DFT results

Compound  System  Theory  Remark  Result
clean TiN (100) facet  reaction MoCl5 → MoCl4* + Cl* at a full inhibitor layer of 1,2-ethanedithiol (bound by ethanedithiol → C2H5S2* + ½ H2; 3.4 per nm²), 1.78 nm² periodic slab, gas held at 10 Pa  transition-state theory on optB88-vdW//r²SCAN+rVV10  not checked against measurements; from a constrained structure, not a true saddle; other bonds change too; the inhibitors move aside, over an unknown barrier; the rate leaves out the wait in a deeper state, so may be far too fast; the reference layer relaxed to a lower form; the top may be a constrained point on the way into the layer; with estimated vibrations  log10(k_−1/s⁻¹) for the reverse step at 400 °C 4.1; log10 of the reactive sticking probability at 400 °C -1.0
amorphous Si3N4 with 4.3 F and 4.3 NH per nm²  reaction Ru(dmbd)(CO)3 → Ru(dmbd)(CO)2* + CO (Ru(dmbd)(CO)3 = tricarbonyl(2,3-dimethylbutadiene)ruthenium), 1.16 nm² cell  ωB97M-V//r²SCAN+rVV10  not checked against measurements; its edge-sharing tetrahedra may be unusually reactive; one patch of a glass that a learned potential made; the slab has a lower form  ΔE, separated reactants → separated products 0.40 eV
methylated amorphous SiO2 (a model of SiOCH), with 2.8 Si-CH3 and 1.4 OH per nm², carrying the product of O-H* + CoCp(CO)2 → O-Co(CO)2* + CpH  reaction Co(CO)2* + H2 → Co(CO)(H2)* + CO (with the co-reactant's H-H bond parted), 1.45 nm² supercell  HSE06-D3(BJ)//r²SCAN+rVV10  not checked against measurements; a structure isn't fully relaxed; one patch of a glass that a learned potential made; the slab may have a lower form  ΔE, separated reactants → separated products 1.21 eV
amorphous Ta2O5 with 4.7 OH per nm²  reaction C2H5O* + H2O → EtOH + OH* at a full inhibitor layer of ethanol (bound by EtOH + OH* → C2H5O* + H2O; 4.7 per nm²), 1.27 nm² cell, gas at 10 Pa  transition-state theory on rev-vdW-DF2//r²SCAN+rVV10  r2SCAN+rVV10 missed its lab check on layers' densities and losses; one patch of a glass that a learned potential made; the loss may only thin the layer; the slab has a lower form  log10(net TOF / s⁻¹) at 150 °C, without competing reactions 0.5; log10(net TOF / s⁻¹) at 250 °C, without competing reactions 0.5; log10(net TOF / s⁻¹) at 350 °C, without competing reactions 0.6; log10(net TOF / s⁻¹) at 450 °C, without competing reactions 0.6
bare W(110)  H2O adsorbed on a full inhibitor layer of 1-hexyne (bound by BuCCH → C6H9* + ½ H2; 5.4 per nm²), 1.48 nm² cell  r²SCAN+rVV10  -  shortest adsorbate–surface H–W distance (H of the adsorbate, W of the surface) 2.89 Å; Q_Bader(adsorbate) -0.05 e
Si(100)-(2×1), with one H on each dimer atom, carrying the product of Si-H* + Mo(NMe2)4 → Si-Mo(NMe2)3* + HNMe2  H2 adsorbed, 1.18 nm² periodic slab, gas held at 10 Pa  transition-state theory on optB88-vdW//r²SCAN+rVV10  not checked against measurements; the precursor's own reaction is doubtful  log10 θ_eq of the intact molecule at 250 °C, neglecting reactions -9.6
amorphous HfO₂ film surface with an areal OH density of 6.7/nm²  reaction Mo(cht)(CO)3 → Mo(cht)(CO)2* + CO (Mo(cht)(CO)3 = tricarbonyl(cycloheptatriene)molybdenum), 1.19 nm² supercell  r²SCAN+rVV10  not checked against measurements; one patch of a glass that a learned potential made  reaction energy from the separated reactants to the adsorbed products -0.12 eV; ΔE, separated reactants → separated products 0.13 eV; reaction energy for desorption of the gaseous product 0.25 eV
hydroxylated wurtzite ZnO(0001) (5.6 bridging OH/nm²)  reaction O-H* + Ru(EtCp)2 → O-Ru(EtCp)* + EtCpH (Ru(EtCp)2 = bis(ethylcyclopentadienyl)ruthenium) at a full inhibitor layer of aniline (bound by aniline + OH* → C6H6N* + H2O; 4.9 per nm²), 1.44 nm² supercell  r²SCAN+rVV10  not checked against measurements; from a constrained structure, not a true saddle; the polar slab has an unscreened field  energy of the transition state with respect to the separated reactants 9.12 eV; activation energy from the adsorbed state 9.90 eV; ΔE_TS = E_TS(with inhibitor) − E_TS(without inhibitor), best site on each surface 8.37 eV